{"formula": "MgIn", "sg": "P4/mmm", "case": "+2% biaxial strain in the (110) plane", "xc": "PET-OMat-S (machine-learned potential)", "remark": "doubtful: it relaxed to a cell whose proportions differ from the given one's by over 8%", "total energy per atom referenced to zero strain [meV/atom]": 2.700, "mean in-plane normal stress in the tension-positive convention [GPa]": 0.936}
{"formula": "Cu2SiO4", "sg": "No. 141", "case": "+0.75% strain applied along the [001] axis", "xc": "MACE-MPA-0 (machine-learned potential)", "remark": "doubtful: it relaxed to a cell whose proportions differ from the given one's by over 8%", "total energy per atom referenced to zero strain [meV/atom]": 0.056, "σ_uniaxial (tensile > 0) [GPa]": 0.207}
{"formula": "CeYCo6B4", "sg": "No. 191", "case": "biaxially strained by -1.5% in the (0001) plane", "xc": "DFT (r2SCAN)", "remark": "doubtful", "total energy per atom referenced to zero strain [meV/atom]": 5.980}
{"formula": "TaAs2", "sg": "C2/m", "case": "+1.6% biaxial strain in the (010) plane, other dimensions held", "xc": "PET-OMAD-S+D3(BJ) (machine-learned potential)", "total energy per atom referenced to zero strain [meV/atom]": 10.21, "mean in-plane normal stress in the tension-positive convention [GPa]": 5.716}
{"formula": "Pb4SnSe5", "sg": "No. 139", "case": "biaxially strained by +3% in the (001) plane", "xc": "PET-OMat-S (machine-learned potential)", "total energy per atom referenced to zero strain [meV/atom]": 17.57, "mean in-plane normal stress in the tension-positive convention [GPa]": 2.987}
{"formula": "CrWN2", "sg": "No. 25", "case": "+2% strain applied along the [010] axis", "xc": "MACE-MPA-0 (machine-learned potential)", "total energy per atom referenced to zero strain [meV/atom]": 5.183, "σ_uniaxial (tensile > 0) [GPa]": 9.180}
{"formula": "InGa3PAs3", "sg": "Pmm2", "case": "+3% uniaxial strain along [010], other dimensions held", "xc": "PET-OMAD-S (machine-learned potential)", "total energy per atom referenced to zero strain [meV/atom]": 7.168, "σ_uniaxial (tensile > 0) [GPa]": 3.196}
{"formula": "Mo3CrS4Se4", "sg": "No. 156", "case": "+1.6% strain applied along the [11-20] axis", "xc": "rVV10", "total energy per atom referenced to zero strain [meV/atom]": 2.381, "σ_uniaxial (tensile > 0) [GPa]": 2.445}
{"formula": "GeSiO4", "sg": "No. 4", "case": "-3.6% (100) biaxial strain, out-of-plane dimension fixed", "xc": "DFT-PBE", "total energy per atom referenced to zero strain [meV/atom]": 7.424, "mean in-plane normal stress in the tension-positive convention [GPa]": -2.044}
{"formula": "Ni3Zn3Ge2", "sg": "No. 25", "case": "shear strain of +3.38% between the [001] and [010] directions", "xc": "PET-OMAD-S (machine-learned potential)", "total energy per atom referenced to zero strain [meV/atom]": 2.127, "τ [GPa]": 1.626}
{"formula": "GaAlN2", "sg": "Pmn21", "case": "+1.2% uniaxial strain along [100]", "xc": "PET-OMat-S (machine-learned potential)", "total energy per atom referenced to zero strain [meV/atom]": 1.472, "σ_uniaxial (tensile > 0) [GPa]": 3.508}
{"formula": "HfNiSi2", "sg": "No. 31", "case": "-0.75% strain applied along the [100] axis", "xc": "MACE-MPA-0 (machine-learned potential)", "total energy per atom referenced to zero strain [meV/atom]": 0.396, "σ_uniaxial (tensile > 0) [GPa]": -1.251}